DFT results

formula  case  theory  remark  harmonic wavenumber [cm-1]  anharmonic wavenumber (Morse estimate) [cm-1]  harmonic wavenumber with D in place of H [cm-1]
α-cristobalite SiO2(101) with 4.9 single silanols per nm²  band of the O-H stretch of OH bonded to Hf and Si (one mode per cell) at the reacting site after the step O-HfCl2(OH)* + H2O → O-HfCl(OH)2* + HCl (earlier: HfCl4 binds at O-H and loses Cl as HCl, then H2O replaces the grafted group's Cl with OH, releasing HCl), 1.6 nm² cell  r2SCAN+rVV10  such values missed their lab check in r2SCAN+rVV10; the product may have lower forms  3710  3521  2701